| formula | system | functional | remark | result |
|---|---|---|---|---|
| gaseous Fe(chd)(CO)2 | name: dicarbonyl(1,3-cyclohexadiene)iron | G0W0@ωB97X-D3(BJ)//ωB97X-D3(BJ) | not checked against measurements; a ground state's spin is unsure | vertical ionization energy from occupied level 1 (counted from the HOMO, degenerate levels as one) 7.8 eV; vertical ionization energy from occupied level 2 (counted from the HOMO, degenerate levels as one) 8.0 eV; vertical ionization energy from occupied level 3 (counted from the HOMO, degenerate levels as one) 8.2 eV; vertical ionization energy from occupied level 4 (counted from the HOMO, degenerate levels as one) 8.3 eV; vertical ionization energy from occupied level 5 (counted from the HOMO, degenerate levels as one) 8.7 eV; vertical ionization energy from occupied level 6 (counted from the HOMO, degenerate levels as one) 11.2 eV |
| hydroxylated monoclinic HfO2(001), with 7.6 bridging OH per nm² | reaction O-Zr(C5H5)(NMe2)2* + H2O → O-Zr(C5H5)(NMe2)(OH)* + HNMe2 (co-reactant's ligand exchange; following O-H* + ZrCp(NMe2)3 → O-Zr(C5H5)(NMe2)2* + HNMe2; the grafted Zr is bonded to two O and one OH of the surface), A_cell = 1.06 nm² | r2SCAN+rVV10 | - | E_LUMO of the reacted slab vs. vacuum (any gas-phase product removed) -2.20 eV; difference in surface-normal dipole per cell, reacted surface without any gaseous product minus the step's starting surface (positive towards the vacuum) -0.34 e Å |